## AB-type thermal ALD of Rh on Rh(100) (A = [RhCl(CO)2]2, B = NH3), doses: 10 Pa for 2 s then 100 Pa for 10 s, with 5 s purges
a mean-field microkinetic model on RPBE//rev-vdW-DF2 (worse than guessing on published processes) results
remark: this model missed its lab check; depends on steps whose barriers are unknown; the model has no sink for the precursor's carbon, so any that stays limits growth; saturation is unsure, as dense layers rebuild the surface; no growth of Rh; that may be false, as this functional puts deposition too far uphill
net Rh growth per cycle (100 °C): 0.033 atoms/nm²